Calculated properties

compound & space group & case & theory & remark & result \\
\hline
LiGdO$_2$ (lithium gadolinium oxide) & Pnma & - & Meep, on r2SCAN with the gap of HSE06 & - & wire-grid polarisation extinction ratio for 365 nm light 0.0 dB; wire-grid polarizer transmittance at 365 nm 96 % \\
Zr4Zn2O & C2/m & (100) surface & r²SCAN & - & E$_{surf}$ 1.57 J/m^2 \\
β-As2Te3 & R-3m & - & Boltzmann equation in r2SCAN+rVV10 & relaxed again to a volume 9% larger than its try's & average frequency-normalised phonon broadening at 300 K from r2SCAN including dispersion interactions 43.3 % \\
Ga$_2$SnTe (gallium tin telluride) & P$\bar{4}$m2 & - & HSE06 & - & ΔE$_f$ -0.18 eV atom⁻¹ \\
Ta-W compound Ta$_4$W$_3$ & I4/mmm & - & r²SCAN & - & volumetric mass density 17.78 g/cm^3; signed distance to the hull of all other phases (positive above) 20 meV per atom; E$_{coh}$ 8.04 eV atom⁻¹; total DOS at the Fermi energy 0.82 per eV per atom \\
Na-Au-Ga compound Na$_5$Au$_{10}$Ga$_{16}$ & P6$_3$/m & - & r²SCAN & - & ΔE$_f$ -0.30 eV atom⁻¹ \\
Al2SnCl8 & C2/c & (100) surface & r2SCAN+rVV10 & - & E$_{surf}$ 0.07 J/m^2 \\
Ca$_2$Ti$_3$O$_8$ (calcium titanium oxide) & C2/m & - & r2SCAN+U & - & volumetric mass density 3.64 g/cm^3; signed distance to the hull of all other phases (positive above) 6 meV per atom \\
NdPd₄As₂ & P4₂/mnm & - & r²SCAN & - & shear modulus G 44 GPa; modulus of elasticity 119 GPa \\
Nd$_2$CoPtO$_6$ (neodymium cobalt platinum oxide) & P2$_1$/c & - & r2SCAN+U & 4f moments left out & highest magnetic moment on any atom 2.55 μ_B; magnetization 0.00 T; energy of the lowest non-ferromagnetic order relative to the ferromagnetic state -1 meV per magnetic atom \\
KCuTe (potassium copper telluride) & P6$_3$/mmc & - & r²SCAN & - & ΔE$_f$ -0.71 eV atom⁻¹ \\
scheelite-type LaAsO$_4$ & - & - & r²SCAN & - & ε$_{elec}$ from r2SCAN 3.74 \\